Simulation summary

compound & space group & system & theory & remark & result \\
\hline
CoPd5Si3 & Amm2 & - & r²SCAN & - & bulk modulus K 181 GPa \\
pyrite-type NiSe2 & - & double counting: fixed, bands: pbesol, kelvin: 600 & PBEsol+DMFT at 600 K with a fixed double counting & - & proportion of states on the magnetic ions at the poorer edge of the DMFT band gap, defined as 0 if the gap is absent or set by a broad band 0.00 % \\
MnCo & Imma & (013) surface & r²SCAN & - & surface energy 2.0 J/m^2 \\
GaNb4S8 & F-43m & - & r²SCAN & - & E_form -1.2 eV/atom \\
LiMn2F9 & P321 & - & r²SCAN & - & bulk modulus K 28 GPa \\
CuSnOF7 & P-1 & - & r²SCAN+rVV10 & the magnetic order is undecided & net magnetization 0.2 Bohr magnetons per atom \\
NiAg4Te4 & P-3m1, no. 164 & - & r²SCAN+rVV10 & the magnetic order is undecided & largest site-resolved magnetic moment 0.79 μ_B; μ0M 0.04 T; spin polarization ratio at the Fermi energy (absolute value) 45 %; energy gain of the FM state over the most stable alternative spin configuration 1 meV per magnetic atom \\
Ni4Ti2P3 & Pm, no. 6 & - & r²SCAN+rVV10 & - & E_form -0.9 eV/atom \\